Computed values

Ga-site-doped GaAs (F-43m) with 6.9×10²⁰ Mn atoms per cm³ (3.12% of that sublattice), neutral dopants in a periodic supercell, lattice constants fixed at the undoped r2SCAN values, -43m site symmetry, without SOC by TASK on r2SCAN geometries (remark: not checked against measurements) => average minority-spin Mn d-level energy in the conduction band above the valence-band edge 2.61 eV, minority-spin Mn d resonant band minimum in the conduction band relative to the VBM 2.22 eV, top of the minority-spin Mn d-derived conduction-band states, measured from the valence band maximum 3.25 eV, fractional occupation of the conduction-band Mn d level in the minority spin channel 0.0 %, Mn-projected weight of the minority-spin Mn d level within the conduction band 43 %
4H-carborundum, Cl replacing C (Cl_C), 4H, hexagonal C site, charge state -1 by r2SCAN meta-GGA => off-center displacement of Cl 0.01 Å
amorphous oxide with a metal composition of In:Ga:Zn = 1:2:1, O atom (bonded to 3 Ga at 1.86 to 1.94 Å), pristine, quenched model 8 by r2SCAN with semicore states (remark: such values missed their lab check; a learned potential made the glass) => electric quadrupole coupling constant C_Q of the O-17 nucleus 4.54 MHz
(Ge)(O)(Si)Si dangling-bond center, with the DB on the central Si, near the SiO2/Si0.5Ge0.5(001) interface (Si0.5Ge0.5 coherently strained to Si), 0.7 Å into the Si0.5Ge0.5 from interface 2, total charge 0, reaction: Si-H + HF → Si-F + H2 by r2SCAN+rVV10 (remark: one path at one site in one model; the products have a lower arrangement; not checked against measurements) => final-state energy relative to the isolated neutral passivated site and gas-phase HF -0.62 eV